First-principles data

compound; symmetry; system; theory; result
AlSiCN; P3m1; -3% biaxial strain in the (11-20) plane; r2SCAN; "lattice parameter a 3.032 Å; c 4.869 Å; density 3.396 g/cm3; nearest-neighbor distance averaged over all atoms 1.814 Å; minimum first-shell distance around Si 1.778 Å; d_max from Si to its first coordination shell 1.856 Å"
InBiSe₂; R3m; -; r2SCAN; "lattice parameter a 4.188 Å; c 23.95 Å; density 6.596 g/cm3; nearest-neighbor distance averaged over all atoms 2.954 Å"
Li2MgHgAs2; P-4m2; -; r2SCAN; "lattice parameter a 4.415 Å; c 6.203 Å; density 5.338 g/cm3; nearest-neighbor distance averaged over all atoms 2.684 Å"
K₂Li₄AsSb; Pmm2; -; HSE06; "lattice parameter a 4.593 Å; lattice parameter b 6.880 Å; c 6.436 Å; density 2.471 g/cm3; nearest-neighbor distance averaged over all atoms 2.805 Å"